First-principles data

Within rev-vdW-DF2//r2SCAN+rVV10, tricarbonyl(trimethylenemethane)ruthenium adsorbed on a full inhibitor layer of trimethoxy(propyl)silane (bound by Si(nPr)(OMe)3 + H* → SiC5H13O2* + CH4O; 2.8 per nm²) on amorphous SiO2 surface bearing 4.1 OH groups per nm² (1.45 nm² cell) (remark: not checked against measurements; one patch of a glass that a learned potential made; the slab has a lower form) is found to have a molecular adsorption energy (negative if bound) of -0.40 eV. Within HSE06-D3(BJ)//r2SCAN+rVV10, tetrakis(dimethylamido)hafnium adsorbed on a full inhibitor layer of pyrrole (bound by pyrrole + OH* → C4H4N* + H2O; 3.3 per nm²), less one molecule per cell, on amorphous HfO2 surface bearing 6.7 OH groups per nm² (1.19 nm² cell) (remark: not checked against measurements; one patch of a glass that a learned potential made) is found to have a molecular adsorption energy (negative if bound) of -1.41 eV. (dimethylamino)trimethylsilane adsorbed on clean a-Al2O3 surface (1.11 nm² cell) was studied in rev-vdW-DF2//r2SCAN+rVV10 (remark: this method missed its lab check on desorption; one patch of a glass that a learned potential made), where its molecular adsorption energy (negative if bound) equals -1.76 eV. Tricarbonyl(trimethylenemethane)ruthenium adsorbed on a full inhibitor layer of isopropanol (bound by iPrOH → C3H7O* + ½ H2; 3.8 per nm²), less one molecule per cell, on bare Ru(0001) (1.57 nm² cell) was studied in rev-vdW-DF2//r2SCAN+rVV10 (remark: not checked against measurements; the inhibitors move aside, over an unknown barrier), where its molecular adsorption energy (negative if bound) equals -2.53 eV. Within optB88-vdW//r2SCAN+rVV10, bis(ethylcyclopentadienyl)ruthenium adsorbed on hydroxylated m-ZrO2(-111) with 4.5 × 10¹⁴ bridging OH/cm² (1.33 nm² cell) (remark: not checked against measurements) is found to have a molecular adsorption energy (negative if bound) of -1.15 eV. Within optB88-vdW//r2SCAN+rVV10, trimethylaluminium adsorbed on pristine Co(0001) (0.84 nm² cell) (remark: not checked against measurements; a lower, reacted state exists; the adsorbed molecule has a nearly broken bond) is found to have a molecular adsorption energy (negative if bound) of -1.27 eV. Within ωB97M-V//r2SCAN+rVV10, MoO2Br2 adsorbed on a-MoO3 surface (4.1 OH nm⁻²) representing the native oxide of molybdenum (1.46 nm² cell) (remark: not checked against measurements; one patch of a glass that a learned potential made) is found to have a molecular adsorption energy (negative if bound) of -0.71 eV. Within r2SCAN+rVV10, Mo(CO)6 adsorbed on a full inhibitor layer of aniline (bound by aniline → C6H6N* + ½ H2; 2.0 per nm²) on bare W(110) (1.48 nm² cell) (remark: not checked against measurements) is found to have a molecular adsorption energy (negative if bound) of -0.62 eV. Within HSE06-D3(BJ)//r2SCAN+rVV10, RuO4 adsorbed on a full inhibitor layer of acetic acid (bound by AcOH + NH2* → C2H3O2* + NH3; 4.3 per nm²), less one molecule per cell, on non-crystalline Si3N4 with 4.3 surface NH2 and 4.3 surface NH per square nanometer (1.16 nm² cell) (remark: not checked against measurements; one patch of a glass that a learned potential made; the slab has a lower form) is found to have a molecular adsorption energy (negative if bound) of -0.63 eV. MoO2Cl2 adsorbed on pristine Pt(111) (1.07 nm² cell) was studied in RPBE//r2SCAN+rVV10 (remark: not checked against measurements; its electronic state is in doubt; the adsorbed molecule has a nearly broken bond), where its molecular adsorption energy (negative if bound) equals 0.47 eV. Within r2SCAN+rVV10, HfCl4 adsorbed on a full inhibitor layer of trichloro(propyl)silane (bound by Si(nPr)Cl3 → SiC3H7Cl2* + Cl*; 2.0 per nm²), less one molecule per cell, on pristine Cu(111) (1.48 nm² cell) (remark: not checked against measurements) is found to have a molecular adsorption energy (negative if bound) of -1.51 eV. Within r2SCAN+rVV10, dicarbonyl(methylcyclopentadienyl)(nitrosyl)molybdenum adsorbed on a full inhibitor layer of acetic acid (bound by AcOH → C2H3O* + O* + ½ H2; 3.9 per nm²), less one molecule per cell, on pristine Mo(110) (1.54 nm² cell) (remark: not checked against measurements) is found to have a molecular adsorption energy (negative if bound) of -2.69 eV. MoO2Cl2 adsorbed on a full inhibitor layer of acetic acid (bound by AcOH + OH* → C2H3O2* + H2O; 4.1 per nm²), less one molecule per cell, on amorphous TiO2 surface bearing 4.1 OH groups per nm² (1.46 nm² cell) was studied in HSE06-D3(BJ)//r2SCAN+rVV10 (remark: not checked against measurements; one patch of a glass that a learned potential made), where its molecular adsorption energy (negative if bound) equals -1.19 eV. HfCl4 adsorbed on a full inhibitor layer of butanethiol (bound by BuSH + OH* → C4H9S* + H2O; 3.1 per nm²) on amorphous Ta2O5 with 4.7 OH per nm² (1.27 nm² cell) was studied in rev-vdW-DF2//r2SCAN+rVV10 (remark: not checked against measurements; one patch of a glass that a learned potential made; the slab has a lower form), where its molecular adsorption energy (negative if bound) equals -1.17 eV. (3-aminopropyl)triethoxysilane adsorbed on clean (100)-oriented TiN surface (1.16 nm² cell) was studied in RPBE//r2SCAN+rVV10 (remark: not checked against measurements; crowded by its periodic images), where its molecular adsorption energy (negative if bound) equals 0.69 eV. Within optB88-vdW//r2SCAN+rVV10, bis(cyclopentadienyl)ruthenium adsorbed on Cu2O(100) model of the Cu native oxide, with 5.6 bridging OH sites per nm² (1.43 nm² cell) (remark: not checked against measurements) is found to have a molecular adsorption energy (negative if bound) of -0.86 eV.